DFT results

Compound & Case & Functional & Remark & Result \\
\hline
amorphous SiO2 with 4.1 OH per nm² & reaction [C6H4N3]* + MoO2Cl2 → Cl* + [C6H4N3]MoO2Cl at a full inhibitor layer of benzotriazole (bound by benzotriazole + OH* → C6H4N3* + H2O; 2.1 per nm²), 1.45 nm² cell, gas at 10 Pa & transition-state theory on HSE06-D3(BJ)//r²SCAN+rVV10 & not checked against measurements; an unconfirmed saddle; one patch of a glass that a learned potential made; the slab has a lower form; with estimated vibrations & lg(k/s⁻¹) for the reaction starting from the adsorbed state, 400 °C 2.3 \\
β-Si$_{3}$N$_{4}$(0001) with surface group densities of 6.0 nm⁻² (OH) and 6.0 nm⁻² (NH) & reaction O-H* + Hf(MeCp)2Me(OMe) → O-Hf(MeCp)2Me* + MeOH (Hf(MeCp)2Me(OMe) = methoxo(methyl)bis(methylcyclopentadienyl)hafnium), 1.50 nm² periodic slab, gas held at 10 Pa & transition-state theory on rev-vdW-DF2//r²SCAN+rVV10 & this method missed its lab check on sticking probabilities; the slab has a lower form & lg(k/s⁻¹) for the reaction starting from the adsorbed state, 250 °C 3.2 \\
a-HfO$_{2}$ with an OH site density of 6.7 sites/nm² & reaction O-[C3H9Si]* + HfCp(NMe2)3 → O-Hf(C5H5)(NMe2)2* + [C3H9Si]NMe2 (HfCp(NMe2)3 = (cyclopentadienyl)tris(dimethylamido)hafnium) at a full inhibitor layer of (dimethylamino)trimethylsilane (bound by SiMe3(NMe2) + H* → SiC3H9* + C2H7N; 2.5 per nm²), 1.19 nm² periodic slab, gas held at 10 Pa & transition-state theory on ωB97M-V//r²SCAN+rVV10 & not checked against measurements; a higher saddle may lie on the way; from a constrained structure, not a true saddle; one patch of a glass that a learned potential made; the true top may be higher; with estimated vibrations & lg(k/s⁻¹) for the reaction starting from the adsorbed state, 250 °C -15.7 \\
bare (0001) face of ruthenium & reaction [C6H17N2Si]* + Hf(NMe2)4 → NMe2* + [C6H17N2Si]Hf(NMe2)3* (Hf(NMe2)4 = tetrakis(dimethylamido)hafnium) at a full inhibitor layer of bis(dimethylamino)dimethylsilane (bound by SiMe2(NMe2)2 → SiC6H17N2* + ½ H2; 1.9 per nm²), 1.57 nm² periodic slab, gas held at 10 Pa & transition-state theory on optB88-vdW//r²SCAN+rVV10 & not checked against measurements; from a constrained structure, not a true saddle; with estimated vibrations & lg(k/s⁻¹) for the reaction starting from the adsorbed state, 250 °C -15.6 \\